DFT results

Calculations on ordered chalcopyrite zinc tin phosphide with PBEsol yield an optical permittivity ε_opt of 12.5. Measurements on it find an electronic permittivity of 8.08 (chalcopyrite, 300 K).

With r2SCAN with independent particles and G0W0's gap, we obtain for wurtzite ZnO [P63mc] (on the r2SCAN structure) an optical permittivity ε_opt of 3.66. As measured, it has an electronic permittivity of 3.7 (wurtzite, 298 K).

With PBE0, we obtain for paraelectric antimony sulfoiodide [Pnma, #62] an optical permittivity ε_opt of 7.29. In the lab, SbSI (phase not stated) shows an electronic permittivity of 10 (along c, 295 K).

Calculations on corundum-type Mg4Nb2O9 with r2SCAN0 yield an optical permittivity ε_opt of 3.49.